We ran PET-OMAD-S (machine-learned potential) on monoclinic CsInTe2 [C2] and found that its ΔH_f is -0.66 eV per atom.
When tetragonal Sc2NiIn [P4/mmm] is calculated with HSE06, the calculated band-gap energy is 0.00 eV.